Simulation summary

reaction Sc(N(CH3)2)2* + H* → Sc(N(CH3)2)* + HN(CH3)2* on Al/Sc-terminated Al3Sc(111)
functional: rev-vdW-DF2
remark: the saddle is only one stage's, and another may be higher; DFT didn't follow the whole path
scandium-nitrogen distance in the activated complex (bond being broken): 2.22 angstrom
forming N-H bond distance at the TS: 1.41 angstrom
magnitude of the imaginary vibrational wavenumber at the saddle point, slab kept rigid: 1228 1/cm
net Bader charge on the adsorbate in the activated complex: 0.29 e
zero-point energy contribution to the forward activation barrier: 0.01 eV